Ca3MgZn4 (P4/mmm) by r²SCAN -> ε2 at 3 eV excluding the intraband (Drude) term 5.7, ε2 at 5 eV excluding the intraband (Drude) term 4.3
BaMg2ZnGa (I4mm, No. 107) by r²SCAN -> ε2 at 0.5 eV excluding the intraband (Drude) term 39, ε2 at 0.75 eV excluding the intraband (Drude) term 30, ε2 at 1 eV excluding the intraband (Drude) term 32, ε2 at 1.25 eV excluding the intraband (Drude) term 26, ε2 at 1.5 eV excluding the intraband (Drude) term 17, ε2 at 2 eV excluding the intraband (Drude) term 19
ZrPdSb (Pnma, No. 62) by r²SCAN -> ε2 at 3 eV excluding the intraband (Drude) term 16, ε2 at 5 eV excluding the intraband (Drude) term 8.9
Ti3TaRu4 (I4/mmm, No. 139) by r²SCAN -> ε2 at 3 eV excluding the intraband (Drude) term 30, ε2 at 5 eV excluding the intraband (Drude) term 17